DFT results

Formula; Space group; System; Theory; Remark; Isotropic ²⁹Si hyperfine coupling a [MHz]; Axial ²⁹Si hyperfine coupling b (A∥ = a + 2b) [MHz]
4H-SiC; P63mc; Cl on C's site next to vanadium (V, which isn't a vacancy) on Si's site, 4H polytype, charge 0, spin 1, on the quasi-cubic site of C and the quasi-cubic site of Si, about Cs symmetry, nucleus: Si with 4 C at 1.85 to 1.93 Å, 2.7 Å from the atom with the most spin; r2SCAN on HSE06 geometries; the isotropic part lacks core polarization; -17.3; -0.73
silicon; -; Ga_Si-Crᵢ, charge 0, spin 5/2, about C3v symmetry, nucleus: Si with 4 Si at 2.32 to 2.42 Å and 1 Cr at 2.50 Å, 2.5 Å from the atom with the most spin, mean of 3 alike; DD-PBE0 on HSE06 geometries; the isotropic part lacks core polarization; 7.79; 0.86
monoclinic hafnium oxide; P2₁/c; Si_Hf-W_Hf, charge -2, spin 1, about C1 symmetry, nucleus: Si with 3 O at 1.67 to 1.70 Å, part of the defect, 3.66 Å from the atom with the most spin; PBEsol on HSE06 geometries; "may be spin-contaminated; the isotropic part lacks core polarization"; 701; 25.4
beta-silicon nitride; -; P_Si-Ti_Si, charge 0, spin 1/2, about C1 symmetry, nucleus: Si with 4 N at 1.67 to 1.76 Å, 2.95 Å from the atom with the most spin; PBEsol on HSE06 geometries; the isotropic part lacks core polarization; -24.5; -0.66